Simulation summary

Ca2CrSiO7·3H2O (space group R3) / the RPA on the volume (on r2SCAN's orbitals) / equilibrium volume V0 within the random phase approximation (RPA) 10.66 A^3/atom